La-Ag-Sn compound La5AgSn3 [P63/mcm, hexagonal]
functional: DFT (r2SCAN)
formation energy per atom: -0.77 eV/atom

NaTl3Zn2F8 (sodium thallium zinc fluoride) [P-3m1, trigonal]
functional: hybrid DFT (HSE06)
calculated minimum vertical gap between the valence and conduction bands: 5.14 eV
calculated band gap including spin-orbit coupling: 4.91 eV
calculated smallest same-k valence-to-conduction gap with SOC: 4.98 eV

CaRbSbBr6 [P312, trigonal]
functional: r2SCAN+rVV10
calculated minimum vertical gap between the valence and conduction bands: 3.24 eV
calculated band gap including spin-orbit coupling: 2.96 eV

Zr2AlAs (zirconium aluminum arsenide) [Amm2, orthorhombic]
functional: DFT (r2SCAN)
formation energy per atom: -0.89 eV/atom